Formula  Symmetry  Theory  Result
Au4In  C2/m  DFT-r2SCAN  stiffness coefficient c46 -0.1 GPa
Ca15NiIr4O24  P2  r2SCAN+U  stiffness coefficient c11 202 GPa; stiffness coefficient c12 89.2 GPa; stiffness coefficient c13 75.2 GPa; stiffness coefficient c22 158 GPa; stiffness coefficient c23 91.4 GPa; stiffness coefficient c33 229 GPa
Sr2RhIr  Amm2  DFT-r2SCAN  stiffness coefficient c44 26.9 GPa; stiffness coefficient c55 17.7 GPa; stiffness coefficient c66 16.6 GPa
Mn3Fe3Ga2  Pmmm  DFT-r2SCAN  stiffness coefficient c11 152 GPa; stiffness coefficient c12 125 GPa; stiffness coefficient c13 82.8 GPa; stiffness coefficient c22 161 GPa; stiffness coefficient c23 77.5 GPa; stiffness coefficient c33 210 GPa
SrCa2MoO6  P2_1/c  DFT-r2SCAN  stiffness coefficient c11 202 GPa; stiffness coefficient c12 83.7 GPa; stiffness coefficient c13 67.8 GPa; stiffness coefficient c22 223 GPa; stiffness coefficient c23 56.3 GPa; stiffness coefficient c33 171 GPa
EuMgNiH4  P213  DFT-r2SCAN  stiffness coefficient c11 94.3 GPa; stiffness coefficient c12 34.3 GPa; stiffness coefficient c44 36.4 GPa
YSbTe  Pnma  r2SCAN+rVV10  stiffness coefficient c44 39.8 GPa; stiffness coefficient c55 38.7 GPa; stiffness coefficient c66 64.7 GPa
C7H14N2O4  P-1  r2SCAN+rVV10  stiffness coefficient c45 2.3 GPa; stiffness coefficient c46 -1.0 GPa; stiffness coefficient c56 -0.6 GPa
BaMgAgBi2  I-4m2  r2SCAN+rVV10  stiffness coefficient c11 62.5 GPa; stiffness coefficient c12 28.5 GPa; stiffness coefficient c13 36.5 GPa; stiffness coefficient c33 55.7 GPa; stiffness coefficient c44 11.4 GPa; stiffness coefficient c66 16.1 GPa
MgIr2Cu  C2/m  DFT-r2SCAN  stiffness coefficient c44 102 GPa; stiffness coefficient c55 85.2 GPa; stiffness coefficient c66 50.5 GPa; stiffness coefficient c15 23.8 GPa; stiffness coefficient c25 29.0 GPa; stiffness coefficient c35 -41.2 GPa
La5Al9  R-3m  DFT-r2SCAN  stiffness coefficient c11 123 GPa; stiffness coefficient c12 33.7 GPa; stiffness coefficient c13 41.1 GPa; stiffness coefficient c33 106 GPa; stiffness coefficient c44 41.6 GPa; stiffness coefficient c14 -1.0 GPa
Ti3RhN  Cmcm  DFT-r2SCAN  stiffness coefficient c11 392 GPa; stiffness coefficient c12 129 GPa; stiffness coefficient c13 95.6 GPa; stiffness coefficient c22 304 GPa; stiffness coefficient c23 156 GPa; stiffness coefficient c33 349 GPa
SrNiCuGe2  I-4m2  DFT-r2SCAN  stiffness coefficient c11 164 GPa; stiffness coefficient c12 37.9 GPa; stiffness coefficient c13 56.3 GPa; stiffness coefficient c33 107 GPa; stiffness coefficient c44 40.0 GPa; stiffness coefficient c66 33.5 GPa
Zr4Ni  I4/mmm  DFT-r2SCAN  stiffness coefficient c11 178 GPa; stiffness coefficient c12 62.8 GPa; stiffness coefficient c13 84.6 GPa; stiffness coefficient c33 130 GPa; stiffness coefficient c44 47.0 GPa; stiffness coefficient c66 27.2 GPa
Y2MnC2  C2/m  DFT-r2SCAN  stiffness coefficient c44 52.6 GPa; stiffness coefficient c55 67.6 GPa; stiffness coefficient c66 61.4 GPa; stiffness coefficient c15 5.3 GPa; stiffness coefficient c25 -9.7 GPa; stiffness coefficient c35 21.9 GPa
BaMg2ZnSe4  Cmcm  r2SCAN+rVV10  stiffness coefficient c11 111 GPa; stiffness coefficient c12 38.8 GPa; stiffness coefficient c13 31.4 GPa; stiffness coefficient c22 96.8 GPa; stiffness coefficient c23 31.2 GPa; stiffness coefficient c33 83.9 GPa